1. In4GeS3 (space group Pmmn, No. 59): HSE06 hybrid DFT calculated energy gap including spin-orbit interaction 0.00 eV
2. UCo6Ge6 (space group P6/mmm, No. 191): r2SCAN meta-GGA calculated energy gap including spin-orbit interaction 0.00 eV
3. AcPdSb (space group P63/mmc): HSE06 hybrid DFT calculated energy gap including spin-orbit interaction 0.00 eV
4. CaIrIn4 (space group Pmma, No. 51): r2SCAN meta-GGA calculated energy gap including spin-orbit interaction 0.00 eV
5. Ti8CuBi2 (space group C2/m, No. 12): r2SCAN meta-GGA calculated energy gap including spin-orbit interaction 0.00 eV
6. Y4CTe2Se (space group P2/m, No. 10): HSE06 hybrid DFT calculated energy gap including spin-orbit interaction 0.00 eV
7. La2PdSb2 (space group P63mc): HSE06 hybrid DFT calculated energy gap including spin-orbit interaction 0.00 eV
8. Y3Au2Si3 (space group Cmcm, No. 63): r2SCAN meta-GGA calculated energy gap including spin-orbit interaction 0.00 eV
9. K4CoIr3S8 (space group R-3m, No. 166): HSE06 hybrid DFT calculated energy gap including spin-orbit interaction 1.88 eV
10. Ag2In3Sn4 (space group C2/m, No. 12): r2SCAN meta-GGA calculated energy gap including spin-orbit interaction 0.00 eV
11. La3Pt4Si2 (space group C2/m, No. 12): r2SCAN meta-GGA calculated energy gap including spin-orbit interaction 0.00 eV
12. Mg6AuIn (space group P-6m2, No. 187): r2SCAN meta-GGA calculated energy gap including spin-orbit interaction 0.00 eV